Crystal & Symmetry & Case & Theory & Remark & Extrinsic diffusion activation energy (fixed vacancy concentration) [eV] \\
\hline
TaN & P6̄2m & vacancy-assisted lithium migration, on Ta's site, paired with a vacancy of Ta & r²SCAN & this method missed its lab check; may not be converged with the cell's size; a structure wasn't relaxed in its final electronic state & 4.64 \\
Al₃Nb & I4/mmm & vacancy-assisted yttrium migration, on Al's site, paired with a vacancy of Al & optB86b-vdW on r2SCAN geometries & the same calculation in r2SCAN missed its lab check & 1.31 \\
AlNi & Pm3̄m & vacancy-assisted cadmium migration, on Ni's site, paired with a vacancy of Ni & PBEsol on r2SCAN geometries & the same calculation in r2SCAN missed its lab check; an upper bound & 2.53 \\
Al₃Ru₂ & I4/mmm & vacancy-assisted iron migration, on Ru's site, paired with a vacancy of Ru & optB86b-vdW on r2SCAN geometries & the same calculation in r2SCAN missed its lab check; an upper bound & 2.82 \\